Simulation summary

crystal & space group & case & method & remark & formation energy with Fermi level at valence band top (charge +1) [eV] & formation energy with Fermi level at valence band top (charge -1) [eV] \\
\hline
CuNbS3 & Pnma & N on S's site, site 4c at 0.28 0.25 0.4, in the growth that favours it most & r²SCAN with HSE06 band edges & further charges may be stable & 2.67 & 2.88 \\